First-principles data

When hexagonal BiTaSc2N4 (space group P-6m2) is calculated with MS2 (remark: doubtful: it includes the strain energy of another functional's geometry), the formation energy per atom is -1.1 eV/atom.